DFT results

r²SCAN predicts that a Si dangling bond (backed by two Si and one O) with P in place of the Si near the interface of HfO2/SiO2 on Si(001) (interface 1 (SiO2 on the upper Si(001) face), 0.6 Å into the Si) (remark: one site in one model; not checked against measurements) has a passivation reaction energy (negative if exothermic) exchanging atoms with black P and Si (Fermi level at mid-gap of Si) of -0.27 eV.
HISS gives a Si dangling bond (backed by two O and one Si) with P in place of the Si near the interface of SiO2 on Si0.75Ge0.25(110) strained to Si (a-SiO2 side of interface 1, d = 1.4 Å) (remark: one site in one model; not checked against measurements) a passivation reaction energy (negative if exothermic) exchanging atoms with black P and Si (Fermi level at mid-gap of Si0.75Ge0.25) of 0.57 eV.